crystal & space group & case & theory & remark & result & measured \\
\hline
cubic perovskite strontium ferrate(IV) & - & - & DFT (r2SCAN) & - & D(E) averaged from about 0.4 eV below to about 0.4 eV above EF 0.165 states/eV per atom; spin polarization near the Fermi level 11.16 %; maximum atom-resolved spin moment 3.291 Bohr magnetons & ordered moment 2.7 μB (cubic perovskite, for Fe, spiral order, near-stoichiometric oxygen) \\
tetragonal RuCo3CuAl3 & P4mm & neutral Al vacancy (V_Al) (next to 9 Al, 1 Co and 4 Ru), calculated in a cell of 32 atoms & SOGGA & - & D(E) averaged from about 0.4 eV below to about 0.4 eV above EF 0.883 states/eV per atom; spin polarization near the Fermi level -41.23 %; total spin magnetic moment of the cell 13.3 Bohr magnetons; maximum atom-resolved spin moment 1.694 Bohr magnetons & - \\
rhombohedral IrNi & R-3m & - & DFT-PBEsol & - & D(E) averaged from about 0.4 eV below to about 0.4 eV above EF 1.529 states/eV per atom & - \\
ZrRh3Ge2 & P63/mmc & neutral Ge-on-Rh antisite (11-fold site), 36-atom cell & DFT (r2SCAN) & - & D(E) averaged from about 0.4 eV below to about 0.4 eV above EF 0.407 states/eV per atom & - \\
Nb4Mo2SiGe3 & Amm2 & - & hybrid DFT (HSE06) & - & D(E) averaged from about 0.4 eV below to about 0.4 eV above EF 0.479 states/eV per atom; ΔH_mix relative to Nb2MoSi2 (P4/mbm) and Nb2MoGe2 (P4/mbm) 0.383 meV/atom & - \\
cubic IrSn2 & Fm-3m & Bi atom occupying a Sn lattice site (Bi_Sn), 1 out of 16 & r2SCAN+D3(BJ)+SOC & - & D(E) averaged from about 0.4 eV below to about 0.4 eV above EF 0.385 states/eV per atom & - \\
cubic TmNi4Au & F-43m & neutral Au-on-Tm antisite defect (Au_Tm), calculated in a cell of 24 atoms & DFT-PBEsol & - & D(E) averaged from about 0.4 eV below to about 0.4 eV above EF 2.000 states/eV per atom; spin polarization near the Fermi level -51.12 %; maximum atom-resolved spin moment 1.554 Bohr magnetons & - \\
hexagonal Ba2Sr3Ga5Sn & P-6m2 & - & r2SCAN+SOC & doubtful & D(E) averaged from about 0.4 eV below to about 0.4 eV above EF 0.280 states/eV per atom & - \\
hexagonal titanium diboride & - & - & DFT (r2SCAN) & - & D(E) averaged from about 0.4 eV below to about 0.4 eV above EF 0.136 states/eV per atom & - \\
monoclinic TiMo3Te8 & Cm & Cl atom occupying a Te lattice site (Cl_Te) (site 1 of 4), 1 out of 16 & hybrid DFT (HSE06) & - & D(E) averaged from about 0.4 eV below to about 0.4 eV above EF 0.196 states/eV per atom & - \\
trigonal Y2Pd6P3 & P31m & - & HISS & - & D(E) averaged from about 0.4 eV below to about 0.4 eV above EF 0.355 states/eV per atom & - \\
PdSnSe3 & - & Bi atom occupying a Se lattice site (Bi_Se) (next to 3 Pd) in a sheet, 1 out of 12 & DFT-PBEsol & doubtful: the average over energy may be far from the value at the Fermi level itself, and can even change the other way & D(E) averaged from about 0.4 eV below to about 0.4 eV above EF 0.333 states/eV per atom & - \\
cubic V4GaSe8 & - & Fe atom occupying a vanadium lattice site (Fe_V), 6.25% Fe doping & DFT-PBEsol & - & D(E) averaged from about 0.4 eV below to about 0.4 eV above EF 0.446 states/eV per atom; spin polarization near the Fermi level -18.08 %; total spin magnetic moment of the cell 16.99 Bohr magnetons; maximum atom-resolved spin moment 1.140 Bohr magnetons & - \\
HfCoAl & P31m & Ga substituting for Co (9-fold site), 1 in 9 & r2SCAN+rVV10 & - & D(E) averaged from about 0.4 eV below to about 0.4 eV above EF 0.579 states/eV per atom & - \\
trigonal Sc6Sn2Si & P31m & - & DFT-PBEsol & - & D(E) averaged from about 0.4 eV below to about 0.4 eV above EF 1.321 states/eV per atom & - \\
tetragonal Fe4PtNi3 & P4/mmm & neutral Ni vacancy (V_Ni) (site 2 of 3), calculated in a cell of 32 atoms & DFT-PBEsol & - & D(E) averaged from about 0.4 eV below to about 0.4 eV above EF 0.852 states/eV per atom; spin polarization near the Fermi level -29.69 %; total spin magnetic moment of the cell 51.73 Bohr magnetons; maximum atom-resolved spin moment 2.735 Bohr magnetons & - \\